{"formula": "amorphous InGaZnO4 of low density (5.24 g/cm³)", "case": "O atom (bonded to 2 In and 2 Zn; 2.70 Å from the defect) at an O vacancy holding one H (charge -1; as H on metal; the missing O was bonded to 2 In and 1 Ga; nearest metals In at 1.6 Å, In at 2.0 Å, In at 2.9 Å, In at 3.5 Å and Ga at 3.5 Å)", "xc": "HSE06 on r²SCAN geometries", "remark": "such values missed their lab check; a learned potential made the glass; metals trap two of the electrons, and in HSE06 such forms are almost never as stable as charge +1", "quadrupole coupling C_Q of ¹⁷O [MHz]": -2.48}